* a free-standing (101) film of 8 cation layers cut from non-polar orthorhombic (Pbcn) ZrO2, indexed on a 5.0 × 5.6 × 5.2 Å cell, bare: r²SCAN+rVV10 (remark: not checked against measurements; the Pbcn crystal isn't quite a minimum; the film left that phase as it relaxed, and what it became depends on the search) surface excess stress per side of the slab, parallel to the 5.62 Å cell axis (negative if compressive) 7.16 N/m, half the slab's total excess 2D stress perpendicular to the 5.62 Å lattice vector (tensile positive) 9.80 N/m, absolute excess shear stress per surface along the 5.62 Å lattice vector 0.02 N/m